First-principles data

ZrSn3Se8, nanosheet | r2SCAN meta-GGA | formation energy -0.7 eV atom⁻¹
WTi3Si2Ge2 (Pm), Sb substituting for Si (next to 6 Si, 5 Ti and 1 W), 1 in 8 | DFT (PBEsol) | density of states within about 0.4 eV of the Fermi energy 0.592 states/eV per atom
B19 MoIr (Pmma), (100) surface, 11.1 Å film | DFT (PBE) | density of states within about 0.2 eV of the Fermi energy 0.865 states/eV per atom
rhombohedral VCoNiSi3(11-20) surface (R3m), t_film = 3.8 Å | DFT (PBEsol) | surface energy γ 2.2 J m⁻²